We ran an estimate of Ce³⁺'s light (r2SCAN+U ΔSCF and a learned potential's force constants) on GdI3 (gadolinium triiodide) (No. 148) and found that its estimated Stokes shift of Ce³⁺ is 0.14 eV and its estimated width of each of Ce³⁺'s two emission bands at 300 K is 143 meV. When KV3O8 (potassium trivanadate) (No. 7) is calculated with r2SCAN+rVV10, the magnetic moment is 0.0 μB per atom. We ran r2SCAN+U on WTl2O6 (No. 13) and found that its density is 9.68 g/cm³ and its energy above competing phases is 33 meV/atom. When Bi4Ba11Te5 (No. 9) is calculated with r2SCAN+rVV10, the shear modulus is 17 GPa and the Young's modulus is 42 GPa. When palladseite (Pd17Se15) is calculated with LDA, the bulk modulus is 129 GPa. We ran HSE06 on YbOHCl (No. 186) and found that its calculated least direct gap is 2.43 eV and its calculated band gap with spin-orbit coupling is 1.76 eV. When KSr5Mn6O18 (P63/mcm) is calculated with r2SCAN, the volume is 12 Å³ per atom. When a TaZr3C4(021) slab (No. 65) (slab: large) is calculated with RPBE, the adsorption energy of H by RPBE is -0.16 eV.